Simulation summary

compound, symmetry, system, theory, remark, result
rhombohedral Y8Si3PTe4, R-3m, "Hf on the Y site (Hf_Y) (next to 3 Si and 3 Te), 1 in 16", DFT (PBEsol), -, substitutional energy 1.1 eV
cubic ZnPt4La, F-43m, "Ni on the Pt site (Ni_Pt), 1 in 16", r2SCAN+rVV10, -, substitutional energy 0.5 eV
InGaS2, C2/c, "(100) surface, 11.7 Å film", DFT-LDA, -, work function φ 5.2 eV
monoclinic ordered Si0.5Ge0.5, C2, "Sn on the Ge site (Sn_Ge) (site 2 of 3), 1 in 15", HSE06 hybrid DFT, doubtful: it includes the strain energy of another functional's geometry, substitutional energy 0.4 eV
SrPd2InSi, P4/nmm, "neutral Sr vacancy, 30-atom cell, from the pure elements", r2SCAN+D3(BJ), -, E_f 3.7 eV
triclinic Pt4NiCo3, P1, -, HISS, -, calculated band gap Eg 0.0 eV
trigonal MoTa3C2, P3m1, "neutral Ta vacancy (V_Ta) (site 1 of 3), 24-atom cell", PBEsol+DMFT, -, max. long-lived d moment (PM state) 0.117 μB; highest instantaneous on-site magnetic moment of the d electrons 1.761 μB
hexagonal Al3NiCoW3, P-62c, -, SOGGA, -, "near-Fermi-level density of states (DOS, window half-width ≈ 0.4 eV) 0.779 states/eV per atom"
hexagonal WZrN2, P-6, -, HSE03, -, "near-Fermi-level density of states (DOS, window half-width ≈ 0.4 eV) 0.130 states/eV per atom"
cubic Laves phase Co2Ti, -, "Re on the Ti site (Re_Ti), 25% Re", DFT-LDA, -, "near-Fermi-level density of states (DOS, window half-width ≈ 0.4 eV) 1.566 states/eV per atom; spin polarisation of the electronic states near the Fermi level -0.70 %; total magnetic moment per cell 0.223 μB; largest local spin magnetic moment μ_spin 0.029 μB"
(11-20) trigonal Ni2ZrLaGe2 surface, P-3m1, 8.3 Å film, HISS, -, calculated band gap Eg 0.0 eV
(100) tetragonal AgMgRbTe2 surface, I-4m2, 6.7 Å film, HSE06 hybrid DFT, -, γ_surf 0.4 J/m²